Simulation summary

* SiGe [R-3m]: r2SCAN θD from the mean sound velocity 474.2 K
* InSb (indium antimonide): PBE lattice parameter a 6.636 angstrom, mass density 5.377 g/cm^3, average nearest-neighbor distance 2.873 angstrom [experiment: a = 6.46 Å (zincblende, single crystal, 300 K), density = 5.789 g/cm³ (single crystal, 293 K)]